Computed values

Within PBEsol on r2SCAN geometries, Pt interstitial migration in ZrB₂ (P6/mmm) (remark: not checked against measurements) is found to have a true interstitial energy above the ground-state configuration on a host lattice site of 3.90 eV.